Simulation summary

crystal & case & functional & remark & result \\
\hline
aqueous-phase rupture of the Si–H bond of Si(OH)₃-H by the HF₂⁻ anion, with the NH₄⁺ cation & 3 more waters included explicitly, 1 mol dm⁻³ etchant with its components already associated, proceeds associatively & ωB97M-V/C-PCM//B3LYP-D4 & this method missed its lab check & Gibbs energy of activation at 25 °C taken as the largest increase from the reactants or any preceding minimum 60.9 kJ/mol; log10 k (Eyring, per bond, k in s⁻¹, 25 °C, 1 M preassociated etchant) 2.1 \\
water-induced Nb–N bond breaking at an oxidized niobium nitride surface under aqueous conditions (cluster model: NbO(OH)₂-NHNbO(OH)₂) & neat H₂O, hydrolytic route, 3 added explicit H₂O & ωB97M-V/C-PCM//B3LYP-D4 & this method missed its lab check; the metal has fewer neighbors than in many solids, so may react far more easily than its film; the metal may hold too few waters; ωB97M-V's barriers on metals are below measured ones; forms with a further bridge, which can be much lower, were left out & Gibbs energy of activation at 25 °C taken as the largest increase from the reactants or any preceding minimum 31.1 kJ/mol; base-10 logarithm of the per-bond Eyring rate (s⁻¹) in neat water at 25 °C 7.3 \\
the aqueous cleavage of the Ti-O bond of TiF3-OSi(OH)3 (a cluster model of a silicate of Ti) by H2O2 (keeping its O-O bond) & 3 further explicit waters, etchant at 1 mol/L, an alternative to the lowest path found, a path on which the metal first binds the new group & ωB97M-V/SMD//B3LYP-D4 & this method missed its lab check; the metal has fewer neighbors than in many solids, so may react far more easily than its film; the metal may hold too few waters; ωB97M-V's barriers on metals are below measured ones; forms with a further bridge, which can be much lower, were left out & Gibbs energy of activation at 25 °C taken as the largest increase from the reactants or any preceding minimum 33.8 kJ/mol \\
Zr–O bond cleavage in Zr(OH)₃-OZr(OH)₃ (a cluster model of ZrO₂) by HF₂⁻ in aqueous solution & no added explicit water, 1 mol L⁻¹ etchant, pathway initiated by coordination of the incoming group at the metal & ωB97M-V/C-PCM//B3LYP-D4 & this method missed its lab check; the metal has fewer neighbors than in many solids, so may react far more easily than its film; the metal may hold too few waters; with so few waters the barrier may be far off; ωB97M-V's barriers on metals are below measured ones; forms with a further bridge, which can be much lower, were left out & Gibbs energy of activation at 25 °C taken as the largest increase from the reactants or any preceding minimum 76.2 kJ/mol; log10 k (Eyring, per bond, k in s⁻¹, 25 °C, 1 M etchant) -0.6 \\
aqueous cleavage of the Ge-Ge bond of Ge(OH)2-Ge on an edge of a ten-atom cage cut from germanium and capped with H, as on a (100) face (a cluster model of germanium) by water & extra explicit H2O: 3, medium: pure water, mechanism: direct with no adduct, not the lowest path found & ωB97M-V/SMD//B3LYP-D4 & this method missed its lab check; ωB97M-V's barriers for Ge and SiGe are far above those from measured etch rates & Gibbs energy of activation at 25 °C taken as the largest increase from the reactants or any preceding minimum 133.1 kJ/mol \\
aqueous cleavage of the Si-Si bond of Si(OH)3-SiH2CH3 (a cluster model of carbon-doped silicon) by HF & plus 3 explicit H2O, etchant conc. 1 M, proceeding associatively & LC-ωPBE-D3(BJ)/SMD//B3LYP-D4 & this method missed its lab check & Gibbs energy of activation at 25 °C taken as the largest increase from the reactants or any preceding minimum 121.5 kJ/mol; log10 k (Eyring, per bond, k in s⁻¹, 25 °C, 1 M etchant) -8.5 \\